Relaxed structures from a DFT study of these cases:
- a regular Si-Si bond with added Cl near the interface of nitrided SiO2 on Si(001)
- a regular Si-Si bond near the interface of nitrided SiO2 on Si(001)

They can include metastable forms and reference structures, such as a clean host or a free molecule. Learned potentials proposed many of the starting structures, and made any amorphous part.

A periodic cell (ClH5N9O79Si169, charge +1), relaxed in r2SCAN:
263
Lattice="12.1738 0 0 0 12.1738 0 0.1774 0.0424 29.7856" pbc="T T T"
O 0.755 5.772 0.128
O 4.865 9.841 0.167
O 7.221 2.59 0.312
Si 10.701 11.716 0.329
Si 1.615 0.284 0.361
Si 4.04 5.38 0.543
Si 8.771 3.046 0.553
O 1.293 3.416 0.647
Si 10.772 7.878 0.588
Si 6.362 10.36 0.607
Si 5.787 1.911 0.661
Si 8.492 6.991 0.724
Si 3.416 9.274 0.714
Si 0.082 6.341 1.552
Si 9.8 1.256 1.73
Si 1.418 2.207 1.742
Si 10.949 9.871 1.807
Si 4.861 3.663 1.897
Si 8.621 4.962 1.884
Si 3.763 7.287 1.869
Si 7.354 8.64 1.901
Si 6.109 0.034 1.999
Si 2.423 10.934 1.962
Si 11.651 1.839 3.096
Si 10.57 5.439 3.087
Si 1.847 6.753 3.118
Si 8.034 0.614 3.211
Si 3.088 2.968 3.245
Si 6.746 4.322 3.191
Si 5.563 7.915 3.237
Si 9.172 9.281 3.241
Si 0.602 10.299 3.242
Si 4.247 11.639 3.294
Si 9.865 7.325 4.441
Si 0.045 0.025 4.525
Si 7.389 2.475 4.527
Si 11.068 3.647 4.519
Si 2.439 4.882 4.481
Si 6.157 6.103 4.596
Si 1.262 8.503 4.582
Si 4.906 9.759 4.563
Si 3.711 1.246 4.684
Si 8.587 11.027 4.654
Si 1.846 0.621 5.948
Si 5.586 1.861 5.942
Si 9.218 3.079 5.884
Si 0.675 4.275 5.911
Si 4.28 5.486 5.877
Si 8.035 6.721 5.864
Si 11.613 7.914 5.913
Si 3.098 9.133 5.923
Si 6.731 10.38 5.932
Si 10.439 11.612 5.953
Si 7.384 8.535 7.247
Si 6.152 0.025 7.299
Si 9.817 1.269 7.279
Si 1.277 2.466 7.293
Si 4.928 3.69 7.274
Si 8.614 4.909 7.257
Si 0.057 6.099 7.273
Si 3.703 7.302 7.272
Si 11.034 9.752 7.276
Si 2.483 10.958 7.279
Si 7.995 0.629 8.627
Si 3.11 3.069 8.648
Si 6.766 4.314 8.616
Si 10.422 5.512 8.645
Si 1.882 6.708 8.642
Si 5.55 7.919 8.613
Si 9.198 9.146 8.621
Si 4.311 11.587 8.633
Si 11.629 1.87 8.651
Si 0.682 10.338 8.651
Si 0.079 0.016 9.97
Si 3.7 1.227 9.998
Si 7.385 2.47 9.954
Si 11.045 3.704 10.004
Si 2.518 4.904 10.017
Si 6.162 6.128 10.014
Si 9.804 7.337 10.009
Si 1.274 8.516 10.026
Si 4.906 9.744 9.976
Si 8.601 10.967 9.976
Si 5.556 1.862 11.299
Si 9.203 3.096 11.317
Si 6.761 10.339 11.307
Si 10.439 11.569 11.32
Si 1.876 0.615 11.369
Si 0.697 4.294 11.377
Si 4.337 5.55 11.391
Si 7.998 6.71 11.389
Si 11.616 7.932 11.398
Si 3.093 9.142 11.388
Si 9.878 1.263 12.603
Si 6.109 12.159 12.613
Si 1.322 2.458 12.718
Si 4.993 3.686 12.668
Si 8.605 4.868 12.75
Si 12.233 6.102 12.749
Si 7.328 8.545 12.724
Si 11.021 9.788 12.747
Si 3.723 7.371 12.808
Si 2.414 10.949 12.753
Si 8.017 0.667 13.859
Si 11.651 1.848 14.05
Si 3.202 3.072 14.014
Si 4.3 11.546 14.002
Si 6.772 4.255 14.103
Si 10.44 5.413 14.125
Si 1.844 6.767 14.126
Si 9.2 9.13 14.081
Si 5.579 7.964 14.199
Si 0.599 10.373 14.227
Si 8.328 10.999 15.179
Si 3.807 1.214 15.325
Si 7.402 2.358 15.35
Si 2.542 4.888 15.339
Si 9.797 7.263 15.391
Si 12.186 0.106 15.543
Si 11.063 3.591 15.52
Si 6.17 6.038 15.511
Si 4.965 9.879 15.523
Si 1.178 8.53 15.6
Si 5.757 1.293 16.624
Si 1.941 0.925 16.686
Si 9.3 2.534 16.699
Si 0.943 3.895 16.694
Si 4.171 5.829 16.741
Si 7.931 6.969 16.735
Si 6.595 11.238 16.743
Si 3.182 8.9 16.817
Si 11.379 8.067 16.898
H 10.78 9.432 16.949
O 3.725 7.376 17.022
O 7.253 8.49 17.017
O 1.66 2.481 17.136
Si 10.535 0.499 17.251
H 5.574 1.872 17.98
O 0.76 4.857 17.989
O 2.327 12.141 17.962
O 8.852 3.335 18.097
O 4.205 5.178 18.237
N 9.942 11.345 18.234
N 2.993 9.498 18.446
O 0.389 10.472 18.399
N 7.17 10.791 18.364
Si 7.025 9.08 18.531
Cl 11.556 1.697 18.672
Si 1.936 10.811 18.813
Si 8.393 6.658 19.03
O 5.543 8.724 19.017
Si 8.449 11.679 19.095
O 8.185 1.114 19.234
Si 11.173 7.429 19.246
Si 11.17 10.517 19.235
O 8.104 8.252 19.429
Si 8.329 2.721 19.515
O 7.132 5.792 19.525
Si 0.839 5.207 19.566
Si 4.051 8.748 19.62
N 9.934 6.179 19.669
O 0.419 6.777 19.724
Si 3.791 5.602 19.759
O 6.849 3.255 19.951
O 3.68 7.207 19.954
O 2.335 4.978 20.12
N 10.916 8.97 20.054
O 11.874 4.341 20.317
O 1.962 11.069 20.402
O 11.304 11.591 20.449
Si 6.524 4.725 20.573
O 8.702 11.16 20.61
Si 10.348 4.782 20.712
O 4.932 4.948 20.703
N 9.363 3.297 20.793
O 4.035 9.647 20.97
Si 10.031 11.635 21.451
Si 2.899 10.6 21.639
Si 10.685 8.976 21.806
O 7.337 5.017 21.944
O 9.808 0.884 22.075
Si 9.293 2.389 22.308
O 10.465 5.331 22.252
O 9.396 8.124 22.267
O 3.453 11.959 22.302
O 10.377 10.445 22.457
O 12.016 8.472 22.576
O 2.136 9.714 22.739
O 7.832 2.232 23.029
O 5.828 0.511 23.078
O 10.375 2.993 23.328
Si 7.03 5.637 23.406
Si 10.979 4.474 23.536
O 5.436 5.493 23.474
Si 4.291 0.327 23.561
O 0.413 4.43 23.602
O 7.391 7.206 23.581
Si 0.927 9.109 23.604
Si 8.713 8.139 23.753
Si 6.972 1.223 23.985
O 2.886 5.232 24.003
O 3.842 1.781 24.156
O 8.374 9.63 24.318
O 7.785 4.762 24.541
O 0.347 10.28 24.543
O 7.904 0.06 24.56
Si 4.357 5.423 24.644
O 1.411 7.915 24.577
Si 1.56 4.634 24.713
H 9.63 7.502 24.689
O 4.143 11.399 24.739
O 10.367 5.019 24.923
O 10.273 11.45 25.082
O 6.177 1.956 25.235
Si 8.72 10.986 25.154
Si 4.62 2.459 25.44
O 1.863 3.288 25.549
O 4.645 4.081 25.508
O 4.508 6.79 25.494
Si 8.967 4.627 25.648
Si 11.65 10.918 25.731
O 1.085 5.653 25.851
Si 0.883 7.226 25.946
O 5.351 9.388 25.886
Si 4.351 10.652 26.141
O 11.485 7.438 26.215
O 9.043 3.127 26.252
Si 5.253 7.861 26.458
O 0.349 12.051 26.48
O 2.969 10.007 26.713
O 8.355 10.757 26.71
O 6.729 7.353 26.8
N 3.765 2.039 26.898
O 8.704 5.641 26.857
O 11.249 9.879 26.895
Si 2.282 2.928 27.073
O 1.682 7.784 27.221
O 4.855 11.744 27.246
O 9.205 8.191 27.258
Si 10.803 8.401 27.314
O 10.793 1.48 27.479
Si 8.137 7.002 27.486
Si 9.39 2.257 27.583
O 1.151 2.015 27.742
Si 2.854 8.738 27.726
Si 12.241 0.838 27.756
H 7.262 1.336 27.77
O 4.282 7.954 27.758
N 8.228 1.042 27.855
Si 4.209 0.841 28.043
O 2.335 4.242 28.046
Si 8.439 11.543 28.122
O 9.538 3.308 28.829
O 11.345 8.092 28.792
O 9.86 11.322 28.899
O 2.95 0.403 28.969
O 5.346 1.478 29.007
O 7.294 10.847 29.028
O 7.927 6.786 29.062
H 5.13 5.624 29.173
O 2.553 9.183 29.238
N 0.213 0.098 29.341
Si 2.096 4.699 29.599

A periodic cell (ClH5N9O79Si169, charge -1), relaxed in r2SCAN:
263
Lattice="12.1738 0 0 0 12.1738 0 0.1774 0.0424 29.7856" pbc="T T T"
O 0.741 5.769 0.126
O 4.859 9.848 0.169
O 7.214 2.599 0.306
Si 10.7 11.716 0.334
Si 1.616 0.289 0.366
Si 4.026 5.381 0.548
Si 8.765 3.045 0.56
O 1.276 3.41 0.64
Si 10.761 7.883 0.587
Si 6.359 10.358 0.612
Si 5.782 1.917 0.664
Si 8.482 6.998 0.726
Si 3.411 9.282 0.721
Si 0.07 6.345 1.552
Si 9.792 1.256 1.734
Si 1.409 2.209 1.747
Si 10.943 9.874 1.81
Si 4.852 3.667 1.901
Si 8.61 4.967 1.882
Si 3.751 7.292 1.869
Si 7.345 8.643 1.909
Si 6.105 0.038 1.996
Si 2.419 10.94 1.968
Si 11.642 1.844 3.102
Si 10.556 5.448 3.089
Si 1.833 6.761 3.119
Si 8.025 0.619 3.217
Si 3.075 2.975 3.249
Si 6.736 4.329 3.196
Si 5.549 7.92 3.242
Si 9.163 9.29 3.247
Si 0.593 10.308 3.247
Si 4.242 11.648 3.297
Si 9.854 7.335 4.448
Si 0.033 0.031 4.533
Si 7.377 2.48 4.532
Si 11.053 3.655 4.52
Si 2.425 4.89 4.483
Si 6.144 6.11 4.6
Si 1.25 8.512 4.586
Si 4.894 9.765 4.567
Si 3.699 1.252 4.687
Si 8.576 11.033 4.662
Si 5.571 1.869 5.949
Si 9.205 3.087 5.889
Si 0.658 4.288 5.911
Si 4.265 5.497 5.88
Si 8.021 6.732 5.87
Si 11.599 7.928 5.92
Si 3.083 9.145 5.928
Si 6.718 10.385 5.939
Si 1.835 0.629 5.955
Si 10.426 11.622 5.963
Si 6.133 0.028 7.305
Si 9.8 1.278 7.29
Si 1.257 2.479 7.291
Si 4.912 3.7 7.275
Si 8.599 4.917 7.26
Si 0.043 6.112 7.278
Si 3.69 7.313 7.276
Si 7.372 8.544 7.26
Si 11.019 9.764 7.29
Si 2.469 10.967 7.291
Si 7.974 0.632 8.634
Si 3.088 3.082 8.645
Si 6.748 4.326 8.617
Si 10.404 5.527 8.647
Si 1.867 6.723 8.647
Si 5.531 7.929 8.62
Si 9.182 9.162 8.64
Si 4.296 11.593 8.648
Si 11.615 1.883 8.659
Si 0.667 10.353 8.665
Si 12.231 0.031 9.988
Si 3.672 1.247 9.994
Si 7.351 2.473 9.951
Si 11.025 3.72 10.005
Si 2.503 4.917 10.02
Si 6.151 6.138 10.017
Si 9.787 7.346 10.022
Si 1.262 8.528 10.038
Si 4.899 9.75 9.997
Si 8.577 10.982 10.002
Si 5.515 1.874 11.299
Si 9.175 3.098 11.3
Si 6.736 10.353 11.339
Si 10.419 11.591 11.343
Si 1.863 0.626 11.38
Si 0.68 4.31 11.379
Si 4.325 5.561 11.394
Si 7.968 6.738 11.398
Si 11.602 7.944 11.406
Si 3.081 9.145 11.403
Si 6.08 0.027 12.624
Si 9.83 1.289 12.624
Si 1.299 2.475 12.725
Si 4.963 3.701 12.681
Si 8.565 4.868 12.715
Si 12.221 6.111 12.76
Si 3.721 7.37 12.825
Si 7.353 8.566 12.767
Si 10.994 9.792 12.754
Si 2.408 10.957 12.765
Si 7.945 0.698 13.849
Si 3.172 3.092 14.039
Si 4.277 11.565 14.028
Si 11.632 1.861 14.055
Si 6.746 4.289 14.104
Si 10.387 5.416 14.077
Si 1.843 6.766 14.147
Si 9.176 9.214 14.116
Si 5.571 7.992 14.216
Si 0.583 10.382 14.209
Si 7.386 2.407 15.344
Si 9.815 7.275 15.349
Si 8.557 11.196 15.309
Si 3.763 1.237 15.355
Si 2.504 4.878 15.408
Si 12.151 0.087 15.525
Si 11.041 3.63 15.503
Si 6.168 6.064 15.533
Si 1.174 8.553 15.596
Si 4.972 9.908 15.564
H 0.114 6.087 16.525
Si 5.752 1.303 16.614
Si 10.083 0.182 16.715
Si 1.869 0.899 16.691
Si 9.33 2.511 16.661
Si 7.957 7.002 16.739
Si 6.65 11.251 16.692
Si 0.88 3.877 16.77
Si 4.161 5.841 16.771
Si 11.631 7.419 16.812
Si 3.184 8.918 16.806
O 3.721 7.39 17.043
O 7.195 8.475 17.044
O 1.4 2.377 17.218
Cl 10.195 9.426 17.202
H 5.554 1.88 17.97
O 2.35 12.156 17.964
O 8.97 3.238 18.13
O 0.813 4.656 18.188
O 4.172 5.199 18.282
O 0.408 10.514 18.324
N 7.239 10.835 18.344
N 2.998 9.515 18.447
N 9.986 11.786 18.36
Si 7.057 9.136 18.54
Si 1.929 10.823 18.794
Si 8.428 6.723 19.046
O 5.573 8.804 19.067
Si 11.128 10.549 19.073
Si 8.449 11.8 19.127
Si 11.247 7.384 19.227
O 7.983 1.169 19.381
O 8.132 8.308 19.448
Si 8.315 2.746 19.534
O 7.121 5.926 19.56
Si 4.066 8.79 19.616
Si 0.865 5.148 19.708
N 9.945 6.172 19.706
Si 3.792 5.642 19.805
O 0.449 6.718 19.828
O 6.862 3.388 19.894
O 3.692 7.249 19.968
N 10.982 8.958 19.998
O 2.374 4.99 20.264
O 1.96 11.088 20.389
O 11.38 11.549 20.386
O 11.876 4.321 20.476
Si 6.54 4.821 20.566
O 8.751 11.193 20.609
O 4.954 5.022 20.748
N 9.365 3.294 20.818
Si 10.333 4.796 20.762
O 4.031 9.673 20.983
Si 10.126 11.632 21.391
Si 2.884 10.621 21.622
Si 10.737 8.979 21.725
O 7.362 5.041 21.95
O 9.919 0.875 22.067
O 9.426 8.15 22.213
Si 9.344 2.355 22.301
O 10.403 5.343 22.316
O 3.433 11.982 22.305
O 10.447 10.44 22.413
O 12.03 8.445 22.567
O 2.128 9.747 22.742
O 7.88 2.18 23.028
O 5.825 0.519 23.069
O 10.393 2.983 23.351
Si 7.07 5.65 23.411
Si 4.288 0.339 23.549
O 5.472 5.539 23.501
O 0.408 4.463 23.616
Si 10.969 4.474 23.562
O 7.468 7.205 23.608
Si 0.921 9.111 23.583
Si 8.791 8.149 23.709
Si 6.982 1.209 23.975
O 2.906 5.227 23.988
O 3.845 1.794 24.152
O 8.421 9.62 24.313
O 7.797 4.742 24.543
O 0.336 10.269 24.542
Si 4.371 5.434 24.642
H 9.741 7.526 24.626
O 1.426 7.931 24.574
O 7.872 12.204 24.583
Si 1.574 4.649 24.705
O 4.15 11.418 24.739
O 10.38 4.989 24.975
O 10.273 11.475 25.087
O 6.185 1.96 25.221
Si 8.73 10.976 25.151
Si 4.63 2.466 25.431
O 1.866 3.299 25.542
O 4.659 4.088 25.503
O 4.484 6.796 25.51
Si 8.961 4.604 25.663
Si 11.645 10.914 25.722
O 1.138 5.672 25.857
Si 0.904 7.241 25.939
O 5.349 9.395 25.883
Si 4.356 10.666 26.136
O 11.504 7.424 26.219
O 9.022 3.104 26.267
Si 5.246 7.869 26.459
O 0.35 12.034 26.486
O 2.973 10.028 26.714
O 8.37 10.739 26.712
O 6.718 7.351 26.798
N 3.768 2.045 26.89
O 8.673 5.614 26.873
O 11.231 9.869 26.88
Si 2.281 2.929 27.064
O 1.684 7.81 27.223
O 9.206 8.163 27.228
O 4.86 11.753 27.248
Si 10.801 8.388 27.301
O 10.791 1.469 27.48
Si 8.126 6.992 27.481
Si 9.386 2.24 27.594
O 1.149 2.01 27.721
Si 2.856 8.762 27.729
Si 12.242 0.83 27.755
H 7.261 1.316 27.788
O 4.284 7.976 27.763
N 8.227 1.023 27.871
Si 4.208 0.851 28.041
O 2.328 4.237 28.048
Si 8.444 11.523 28.124
O 9.54 3.295 28.836
O 11.328 8.095 28.788
O 9.865 11.31 28.902
O 2.948 0.415 28.967
O 5.343 1.488 29.005
O 7.297 10.824 29.026
O 7.917 6.805 29.06
H 5.107 5.623 29.169
O 2.549 9.204 29.24
N 0.214 0.1 29.342
Si 2.083 4.697 29.601

A periodic cell (ClH5N9O79Si169, charge -1), relaxed in r2SCAN:
263
Lattice="12.1738 0 0 0 12.1738 0 0.1774 0.0424 29.7856" pbc="T T T"
O 0.751 5.768 0.126
O 4.867 9.844 0.165
O 7.221 2.594 0.302
Si 10.702 11.717 0.334
Si 1.618 0.288 0.367
Si 4.037 5.378 0.549
Si 8.771 3.045 0.557
O 1.29 3.409 0.642
Si 10.771 7.879 0.593
Si 6.366 10.36 0.608
Si 5.788 1.914 0.662
Si 8.492 6.994 0.73
Si 3.419 9.278 0.72
Si 0.081 6.34 1.555
Si 9.799 1.256 1.733
Si 1.418 2.206 1.748
Si 10.951 9.872 1.809
Si 4.862 3.662 1.902
Si 8.62 4.961 1.884
Si 3.764 7.289 1.87
Si 7.355 8.643 1.906
Si 6.112 0.035 1.996
Si 2.427 10.936 1.966
Si 11.651 1.838 3.1
Si 10.57 5.438 3.087
Si 1.847 6.752 3.12
Si 8.034 0.614 3.216
Si 6.747 4.321 3.197
Si 5.563 7.915 3.242
Si 9.174 9.283 3.246
Si 0.604 10.3 3.246
Si 3.087 2.967 3.251
Si 4.251 11.64 3.298
Si 9.868 7.325 4.445
Si 0.045 0.024 4.531
Si 7.389 2.473 4.533
Si 11.066 3.647 4.521
Si 2.439 4.881 4.486
Si 6.158 6.103 4.6
Si 1.264 8.503 4.585
Si 4.908 9.758 4.569
Si 3.711 1.244 4.688
Si 8.589 11.026 4.661
Si 5.585 1.858 5.949
Si 9.219 3.078 5.891
Si 0.672 4.274 5.913
Si 4.281 5.485 5.882
Si 8.038 6.72 5.869
Si 11.614 7.915 5.919
Si 3.098 9.132 5.928
Si 6.734 10.377 5.941
Si 1.847 0.619 5.955
Si 10.44 11.611 5.962
Si 6.154 0.022 7.307
Si 9.816 1.267 7.289
Si 1.273 2.467 7.295
Si 4.928 3.687 7.277
Si 8.614 4.907 7.264
Si 0.057 6.098 7.279
Si 3.705 7.3 7.277
Si 7.388 8.532 7.256
Si 11.034 9.75 7.286
Si 2.484 10.955 7.288
Si 7.997 0.626 8.641
Si 3.106 3.067 8.648
Si 6.766 4.309 8.621
Si 1.882 6.704 8.648
Si 5.552 7.91 8.618
Si 9.2 9.146 8.636
Si 4.314 11.581 8.64
Si 11.63 1.868 8.661
Si 10.421 5.511 8.653
Si 0.682 10.337 8.661
Si 3.699 1.231 9.992
Si 7.382 2.467 9.966
Si 11.042 3.701 10.013
Si 2.519 4.9 10.026
Si 6.164 6.116 10.02
Si 9.801 7.332 10.024
Si 1.273 8.51 10.035
Si 4.919 9.736 9.982
Si 8.6 10.966 9.996
Si 0.076 12.186 9.984
Si 5.544 1.853 11.3
Si 9.206 3.087 11.332
Si 6.754 10.338 11.323
Si 10.439 11.571 11.342
Si 1.886 0.61 11.368
Si 0.697 4.285 11.385
Si 4.341 5.537 11.403
Si 7.986 6.706 11.399
Si 11.614 7.931 11.41
Si 3.101 9.13 11.382
Si 9.854 1.256 12.636
Si 6.125 12.18 12.622
Si 1.326 2.446 12.725
Si 4.999 3.675 12.685
Si 7.353 8.54 12.737
Si 2.437 10.939 12.743
Si 8.599 4.863 12.757
Si 12.228 6.091 12.759
Si 3.729 7.363 12.815
Si 11.014 9.779 12.768
Si 7.98 0.661 13.875
Si 3.204 3.059 14.029
Si 4.308 11.544 14.001
Si 11.663 1.823 14.056
Si 6.788 4.219 14.124
Si 10.439 5.39 14.137
Si 1.848 6.749 14.13
Si 9.167 9.17 14.09
Si 5.582 7.969 14.196
Si 0.625 10.384 14.205
Si 3.802 1.197 15.344
Si 8.541 11.104 15.306
Si 7.5 2.369 15.398
Si 2.532 4.871 15.36
Si 9.802 7.275 15.363
Si 11.074 3.556 15.532
Si 6.177 6.031 15.492
Si 4.972 9.882 15.54
Si 12.192 0.075 15.558
Si 1.191 8.533 15.586
Si 5.794 1.288 16.592
Si 1.926 0.924 16.717
Si 0.926 3.87 16.727
Si 4.181 5.828 16.727
Si 7.943 6.962 16.713
Si 6.626 11.222 16.684
Si 10.101 12.173 16.702
Si 9.467 2.394 16.805
Si 3.195 8.9 16.795
Si 11.389 8.065 16.871
H 10.803 9.433 16.921
O 3.728 7.372 17.027
O 7.261 8.478 17.007
O 1.698 2.486 17.169
H 5.574 1.825 17.962
O 0.764 4.87 18.004
O 2.348 12.159 18.001
O 8.759 3.288 18.059
O 4.23 5.183 18.232
N 9.935 11.289 18.232
N 3.011 9.501 18.438
O 0.414 10.476 18.378
N 7.169 10.794 18.355
Cl 11.32 1.992 18.486
Si 7.043 9.088 18.511
Si 1.952 10.81 18.806
Si 8.416 6.661 19.007
O 5.567 8.712 19.019
Si 8.464 11.659 19.09
Si 11.201 7.461 19.229
Si 11.189 10.574 19.196
O 8.183 1.087 19.291
O 8.12 8.251 19.413
Si 8.333 2.699 19.505
O 7.173 5.779 19.532
Si 0.854 5.229 19.573
Si 4.071 8.748 19.599
Si 3.81 5.608 19.747
N 9.96 6.199 19.663
O 0.447 6.807 19.715
O 6.858 3.238 19.986
O 3.696 7.212 19.955
N 10.96 9.007 20.042
O 2.355 4.992 20.123
O 11.907 4.401 20.388
O 1.964 11.042 20.408
O 11.334 11.659 20.408
Si 6.543 4.719 20.566
O 8.739 11.145 20.613
Si 10.357 4.803 20.706
O 4.952 4.962 20.701
N 9.365 3.321 20.789
O 4.054 9.636 20.966
Si 10.07 11.666 21.416
Si 2.914 10.583 21.627
Si 10.721 9.013 21.773
O 7.336 5.02 21.955
O 9.812 0.895 22.083
O 9.417 8.177 22.242
Si 9.305 2.405 22.285
O 10.432 5.351 22.263
O 3.47 11.944 22.3
O 10.45 10.485 22.434
O 12.026 8.475 22.581
O 2.162 9.711 22.754
O 7.846 2.246 23.033
O 5.843 0.513 23.079
O 10.377 3.005 23.328
Si 7.042 5.655 23.403
Si 10.965 4.491 23.529
O 5.443 5.545 23.487
Si 4.305 0.322 23.55
O 0.403 4.457 23.612
O 7.433 7.218 23.582
Si 0.938 9.11 23.598
Si 8.749 8.165 23.725
Si 6.987 1.236 23.977
O 2.887 5.239 24
O 3.847 1.774 24.148
O 8.391 9.648 24.308
O 7.911 0.076 24.575
O 7.771 4.775 24.556
Si 4.357 5.434 24.642
O 1.417 7.917 24.582
O 0.367 10.278 24.552
Si 1.558 4.646 24.71
H 9.678 7.539 24.659
O 4.161 11.402 24.74
O 10.361 5.022 24.93
Si 8.733 10.998 25.147
O 10.287 11.461 25.084
O 6.181 1.964 25.229
Si 4.623 2.46 25.428
O 1.864 3.296 25.543
O 4.646 4.082 25.491
O 4.489 6.789 25.518
Si 8.961 4.628 25.649
Si 11.66 10.916 25.728
O 1.107 5.66 25.864
Si 0.89 7.231 25.949
O 5.355 9.387 25.894
Si 4.359 10.656 26.142
O 11.492 7.43 26.224
O 9.036 3.128 26.257
Si 5.25 7.861 26.468
O 0.356 12.045 26.488
O 2.975 10.015 26.715
O 8.368 10.76 26.705
O 6.725 7.347 26.805
N 3.766 2.042 26.889
O 8.702 5.636 26.867
O 11.249 9.874 26.888
Si 2.283 2.931 27.066
O 1.683 7.797 27.226
O 9.204 8.187 27.249
O 4.858 11.749 27.249
Si 10.802 8.398 27.312
O 10.795 1.48 27.473
Si 8.136 7.001 27.488
Si 9.391 2.257 27.584
O 1.149 2.018 27.731
Si 2.856 8.749 27.732
Si 12.242 0.838 27.758
H 7.265 1.333 27.78
O 4.284 7.964 27.77
N 8.231 1.039 27.859
Si 4.209 0.849 28.041
O 2.337 4.24 28.047
Si 8.445 11.54 28.12
O 9.543 3.305 28.832
O 11.338 8.095 28.793
O 9.866 11.321 28.896
O 2.948 0.412 28.966
O 5.345 1.488 29.003
O 7.299 10.839 29.023
O 7.926 6.795 29.064
H 5.119 5.614 29.17
O 2.553 9.196 29.242
N 0.215 0.103 29.342
Si 2.094 4.696 29.602
